Calculated properties

crystal & space group & theory & remark & mixing energy relative to InSb and GaSb in the F$\bar{4}$3m structure [meV per atom] \\
\hline
ordered In$_{0.75}$Ga$_{0.25}$Sb & P$\bar{4}$3m & LDA & - & 10.86 \\
CuAu-ordered In$_{0.5}$Ga$_{0.5}$Sb & - & revPBE & doubtful: it includes the strain energy of another functional's geometry & 14.28 \\